First-principles data

- La2Y2O4TeSe (#38), -1% equibiaxial strain in (001): DFT (r2SCAN) maximum first-shell Y–neighbour separation r_max 2.236 Å, strain perpendicular to the (001) plane 0.626 %
- Y2ScInN4 (#65): DFT (r2SCAN) maximum first-shell Y–neighbour separation r_max 2.382 Å
- YLuO3 (#62), +3% equibiaxial strain in (001): DFT (r2SCAN) maximum first-shell Y–neighbour separation r_max 2.579 Å, strain perpendicular to the (001) plane -2.445 %
- LaYO4 (#1), +1.5% equibiaxial strain in (010): DFT (r2SCAN) maximum first-shell Y–neighbour separation r_max 2.497 Å, strain perpendicular to the (010) plane -1.170 %